gallium-doped cubic-phase ZnS (F-43m) (Ga on 1.56% of Zn sites, 4.0×10²⁰ Ga atoms per cm³), periodic array of neutral dopants, at the undoped r2SCAN lattice, no spin-orbit coupling | LAK on r2SCAN geometries (remark: not checked against measurements; the conduction band edge is ill-defined) | energy change from undoped to doped crystal for the lowest majority-spin sublevel of the conduction band minimum: -0.648 eV | spectral weight carried by the lowest component of the split majority-spin conduction band edge: 20 % | doping-induced shift of the second-lowest sublevel of the split conduction band edge (majority spin): 0.107 eV | majority-spin spectral weight of the second-lowest level of the split bottom of the conduction band: 79 %
c-Ge (Fd-3m) at a substitutional Zn doping level of 6.8×10²⁰ cm⁻³ (atomic fraction 1.56%), periodic array of neutral dopants, at the undoped r2SCAN lattice, no spin-orbit coupling, conduction band edge taken at L | HSE06 on r2SCAN geometries (remark: not checked against measurements) | energy shift on doping of the lowest component of the split conduction band minimum: 0.002 eV | spectral weight of the lowest level formed by splitting of the conduction band edge Ec: 7 % | ΔE of the second-lowest split CBM level (doped minus undoped): 0.056 eV | spectral weight of the second-lowest level of the split conduction band edge: 74 % | doping-induced shift of the third-lowest CBM sublevel: 0.269 eV | spectral weight of level 3 (third-lowest in energy) of the split conduction band edge: 14 %
γ-InSe in space group R3m with Br on 6.25% of its Se sites, N(Br) = 1.1×10²¹ cm⁻³, bulk layered crystal, periodic array of neutral dopants, site beside 3 In (in its layer's upper half, along z), at the undoped r2SCAN+rVV10 lattice, site symmetry 3m, no spin-orbit coupling | LAK on r2SCAN+rVV10 geometries (remark: not checked against measurements; another form is close in energy, and other methods may prefer it; its carriers are neither clearly free nor bound; the conduction band edge is ill-defined) | doping-induced energy shift of the lowest sublevel of the split minority-spin conduction band minimum: -0.063 eV | spectral weight, lowest split CBM level (minority spin): 83 % | energy of the second-lowest minority-spin CBM-derived level relative to the undoped CBM: 0.183 eV | spectral weight of the second-lowest CBM-derived level (minority spin): 16 %
AlAs (F-43m) with C on 3.12% of the As sites (6.8×10²⁰ cm⁻³), periodic array of neutral dopants, at the undoped r2SCAN lattice, no spin-orbit coupling | TASK on r2SCAN geometries (remark: not checked against measurements) | energy shift on doping of the lowest component of the split conduction band minimum: -0.005 eV | spectral weight of the lowest level formed by splitting of the conduction band edge Ec: 66 % | ΔE of the second-lowest split CBM level (doped minus undoped): 0.126 eV | spectral weight of the second-lowest level of the split conduction band edge: 32 %
2H-MoSe2 (P63/mmc) with Sb on 6.25% of the Se sites (2.0×10²¹ cm⁻³), bulk layered crystal, periodic array of neutral dopants, at the undoped r2SCAN+rVV10 lattice, no spin-orbit coupling | r2SCAN on r2SCAN+rVV10 geometries (remark: not checked against measurements) | doping-induced energy shift of the lowest sublevel of the split minority-spin conduction band minimum: 0.038 eV | spectral weight, lowest split CBM level (minority spin): 86 % | energy of the second-lowest minority-spin CBM-derived level relative to the undoped CBM: 0.178 eV | spectral weight of the second-lowest CBM-derived level (minority spin): 8 %
O-doped BP (F-43m, 6.25% of P sites substituted, 2.7×10²¹ cm⁻³), periodic array of neutral dopants, at the undoped r2SCAN lattice, site symmetry 3m, no spin-orbit coupling | TASK on r2SCAN geometries (remark: not checked against measurements) | doping-induced energy shift of the lowest sublevel of the split minority-spin conduction band minimum: -0.076 eV | spectral weight, lowest split CBM level (minority spin): 67 % | energy of the second-lowest minority-spin CBM-derived level relative to the undoped CBM: 0.659 eV | spectral weight of the second-lowest CBM-derived level (minority spin): 26 %
2H-MoSe2 (P63/mmc) with Te on 6.25% of the Se sites (2.0×10²¹ cm⁻³), bulk layered crystal, periodic array of neutral dopants, at the undoped r2SCAN+rVV10 lattice, no spin-orbit coupling | TASK on r2SCAN+rVV10 geometries (remark: not checked against measurements) | energy shift on doping of the lowest component of the split conduction band minimum: -0.043 eV | spectral weight of the lowest level formed by splitting of the conduction band edge Ec: 85 % | ΔE of the second-lowest split CBM level (doped minus undoped): 0.036 eV | spectral weight of the second-lowest level of the split conduction band edge: 12 %
c-BN:S (F-43m) with S_N on 3.12% of N sites, 2.7×10²¹ cm⁻³, periodic array of neutral dopants, at the undoped r2SCAN lattice, no spin-orbit coupling | DFT (r2SCAN) (remark: not checked against measurements) | energy shift on doping of the lowest component of the split conduction band minimum: -0.299 eV | spectral weight of the lowest level formed by splitting of the conduction band edge Ec: 33 % | ΔE of the second-lowest split CBM level (doped minus undoped): -0.217 eV | spectral weight of the second-lowest level of the split conduction band edge: 66 %
F-43m SiGe host with vanadium incorporated at 3.12% of the germanium lattice positions (7.3×10²⁰ cm⁻³), ordered alloy, periodic array of neutral dopants, at the undoped r2SCAN lattice, no spin-orbit coupling | LAK on r2SCAN geometries (remark: not checked against measurements) | energy change from undoped to doped crystal for the lowest majority-spin sublevel of the conduction band minimum: 0.018 eV | spectral weight carried by the lowest component of the split majority-spin conduction band edge: 52 % | doping-induced shift of the second-lowest sublevel of the split conduction band edge (majority spin): 0.232 eV | majority-spin spectral weight of the second-lowest level of the split bottom of the conduction band: 27 % | majority-spin shift of the third-lowest conduction-band-edge sublevel upon doping: 0.364 eV | majority-spin spectral weight of the third-lowest split conduction-band-edge level: 11 %